Computed values

SrV2O6 [Pnma]
functional: HSE06
electronic contribution to the dielectric constant: 3.86
lowest zone-centre optical mode frequency: 61 cm-1
max. Gamma-point phonon frequency (incl. LO/TO splitting): 1108 cm-1

rhombohedral Bi3O6Y [No. 148]
functional: r²SCAN
electronic contribution to the dielectric constant: 5.10
lowest zone-centre optical mode frequency: 44 cm-1
max. Gamma-point phonon frequency (incl. LO/TO splitting): 630 cm-1